DFT results

formula & space group & method & ΔEf [eV/atom] \\
\hline
Nb3Mo4Cu & I4/mmm & r2SCAN & 0.14 \\